{"compound": "V4Mo3", "space_group": "R-3m", "system": "(0001) surface, 18.6 Å film", "method": "r2SCAN+SOC", "electron work function [eV]": 3.9}
{"compound": "Mn2FePdNi2", "space_group": "P4mm", "system": "(110) surface, 7.7 Å film", "method": "PBEsol", "electron work function [eV]": 4.6}